Formula	Space group	System	Theory	Remark	Formation energy from the elements [eV per atom]
hexagonal LaNiZn	#189	-	LAK	doubtful: it includes the strain energy of another functional's geometry	-0.29
rhombohedral La2SeF2Cl2	#166	free-standing 2D crystal, 1 layer	rVV10	-	-3.13
orthorhombic La2Sc2O4SeS	#38	-	SevenNet-0 (machine-learned potential)	-	-3.02
SnGe2ZnO4	Pm	-	r2SCAN+rVV10	-	-1.27
La2PdIn2	C2/m	-	DFT (PBEsol)	-	-0.60
monoclinic SrMg5Se2S4	#5	-	r2SCAN meta-GGA	-	-1.68
orthorhombic CoNiSi	#62	-	HSE06 hybrid DFT	-	-0.27
monoclinic Ba2ZnO3	#15	-	HSE06 hybrid DFT	doubtful: it includes the strain energy of another functional's geometry	-2.32
orthorhombic Sc3GaAl2P6	#21	-	HSE06 hybrid DFT	-	-0.82
monoclinic Hf3TiN4Se2	#8	-	r2SCAN meta-GGA	-	-1.77
orthorhombic Mg5Zn2O7	#71	-	TPSS	doubtful: it includes the strain energy of another functional's geometry	-2.41
Pd4SnPb	Pmn21	-	DFT (PBEsol)	-	-0.40
monoclinic Au8Zn2Sn	#12	-	r2SCAN+SOC	doubtful: it includes the strain energy of another functional's geometry	-0.10
Mg6AuBi2	P-62m	-	HSE06 hybrid DFT	doubtful: it includes the strain energy of another functional's geometry	-0.37
MnFePt6Ni	Fmm2	-	HSE06 hybrid DFT	doubtful: it includes the strain energy of another functional's geometry	-0.46
rhombohedral Ga3B2P3Sb2	#160	-	DFT (PBEsol)	-	0.04
LuVO3 perovskite	-	-	r2SCAN meta-GGA	-	-3.28
cubic NiSeS	#198	-	DFT (PBEsol)	-	-0.33
tetragonal YAuCuSi2	#119	-	HSE06 hybrid DFT	doubtful: it includes the strain energy of another functional's geometry	-0.64
In3Ga5C6	Pm	-	DFT (PBEsol)	-	0.76
tetragonal ScGeTe	#129	-	AM05	doubtful: it includes the strain energy of another functional's geometry	-0.85
tetragonal YScNb2O8	#82	-	r2SCAN meta-GGA	-	-3.44
rhombohedral Pt2AuCu	#166	-	r2SCAN meta-GGA	-	-0.09
Sr5SSe4	I4/mmm	-	r2SCAN+SOC	-	-2.39